First-principles data

[r²SCAN+U] Fe1 O8 Se2 Tl1 (space group No. 148): mean atoms-in-molecules (AIM) charge on Tl = 0.87 e, mean atoms-in-molecules (AIM) charge on Fe = 2.05 e, mean atoms-in-molecules (AIM) charge on Se = 2.99 e, mean atoms-in-molecules (AIM) charge on O = -1.11 e
[DFT-r2SCAN] CaAg3 (space group Pmmn): mean atoms-in-molecules (AIM) charge on Ca = 1.39 e, mean atoms-in-molecules (AIM) charge on Ag = -0.46 e
[DFT-r2SCAN] K3PaNb2O9 (space group P-3m1): mean atoms-in-molecules (AIM) charge on K = 0.84 e, mean atoms-in-molecules (AIM) charge on Pa = 2.96 e, mean atoms-in-molecules (AIM) charge on Nb = 2.89 e, mean atoms-in-molecules (AIM) charge on O = -1.25 e
[DFT-r2SCAN] Bi3 F1 O4 (space group No. 15): mean atoms-in-molecules (AIM) charge on Bi = 1.93 e, mean atoms-in-molecules (AIM) charge on O = -1.24 e, mean atoms-in-molecules (AIM) charge on F = -0.85 e